Computed values

MACE-MPA-0 (machine-learned potential) gives ordered Sn0.25Si0.75Te2 (space group C2) a frequency of the lowest Γ-point optical mode (negative values denote imaginary frequencies) of 32.57 cm-1.

MACE-MPA-0 (machine-learned potential) predicts that NiNb2O6 (space group P-421m) has a frequency of the lowest Γ-point optical mode (negative values denote imaginary frequencies) of -77.19 cm-1.